At the r²SCAN+rVV10 level, Hf3K2MnS8 (space group R3m, rhombohedral) shows an electron effective mass for density of states calculations of 2.0 m_0, an effective density of states for electrons at T = 300 K of 6.9e+19 per cm³, a ΔE to next CB (same spin) of 0.00 eV, a hole effective mass m_p* of 2.1 m_0, a density-of-states mass m_d* for holes of 4.0 m_0 and a valence band effective density of states N_v at 300 K of 2e+20 per cm³.

At the r2SCAN level, Ga2Gd4O9 (space group P21/c, monoclinic) shows an electron effective mass for density of states calculations of 0.49 m_0, an effective density of states for electrons at T = 300 K of 8.5e+18 per cm³, a ΔE to next CB (same spin) of 0.63 eV, a hole effective mass m_p* of 3.1 m_0, a density-of-states mass m_d* for holes of 3.7 m_0 and a valence band effective density of states N_v at 300 K of 1.8e+20 per cm³.

At the r2SCAN level, Pr2HfS5 (space group Pnma) shows an electron effective mass for density of states calculations of 0.61 m_0, an effective density of states for electrons at T = 300 K of 1.2e+19 per cm³, a splitting between the lowest and second-lowest conduction bands of 0.53 eV, a hole effective mass m_p* of 0.67 m_0, a density-of-states mass m_d* for holes of 0.66 m_0 and a valence band effective density of states N_v at 300 K of 1.4e+19 per cm³.

According to r2SCAN, barylite-1O (BaBe2O7Si2) has an electron effective mass for density of states calculations of 0.45 m_0, an effective density of states for electrons at T = 300 K of 7.7e+18 per cm³, a splitting between the lowest and second-lowest conduction bands of 0.74 eV, a hole effective mass m_p* of 6.2 m_0, a density-of-states mass m_d* for holes of 11 m_0 and a valence band effective density of states N_v at 300 K of 9.1e+20 per cm³.

According to r2SCAN, CdNa2O4Sn (space group P2/m, monoclinic) has an electron effective mass for density of states calculations of 0.31 m_0, an effective density of states for electrons at T = 300 K of 4.4e+18 per cm³, a splitting between the lowest and second-lowest conduction bands of 3.61 eV, a hole effective mass m_p* of 2.9 m_0, a density-of-states mass m_d* for holes of 7.5 m_0 and a valence band effective density of states N_v at 300 K of 5.2e+20 per cm³.

According to r²SCAN+rVV10, KScGeCl6 (space group P-31c) has an electron effective mass for density of states calculations of 36 m_0, an effective density of states for electrons at T = 300 K of 5.4e+21 per cm³, a splitting between the lowest and second-lowest conduction bands of 0.00 eV, a hole effective mass m_p* of 17 m_0, a density-of-states mass m_d* for holes of 22 m_0 and a valence band effective density of states N_v at 300 K of 2.6e+21 per cm³.

According to r2SCAN, LiCa2AtO6 (space group R-3) has an electron effective mass for density of states calculations of 0.99 m_0, an effective density of states for electrons at T = 300 K of 2.5e+19 per cm³, a splitting between the lowest and second-lowest conduction bands of 4.20 eV, a hole effective mass m_p* of 3.5 m_0, a density-of-states mass m_d* for holes of 11 m_0 and a valence band effective density of states N_v at 300 K of 9.2e+20 per cm³.

According to r²SCAN+U, AsCCrNa2O7 (space group P21/m, monoclinic) has an electron effective mass for density of states calculations of 3.2 m_0, an effective density of states for electrons at T = 300 K of 1.5e+20 per cm³, a ΔE to next CB (same spin) of 0.08 eV, a hole effective mass m_p* of 31 m_0, a density-of-states mass m_d* for holes of 21 m_0 and a valence band effective density of states N_v at 300 K of 2.4e+21 per cm³.